Calculated properties

## Al(CH3)2 adsorbed on Al/Cu-terminated θ-CuAl2(101)
rev-vdW-DF2 results
d(Al_ads–Cu_surf), shortest: 2.44 Å
shortest adsorbate-surface Al-Al bond length: 2.92 Å
Al–C bond length in the adsorbate: 1.97 Å
C–H bond length in the adsorbate: 1.10 Å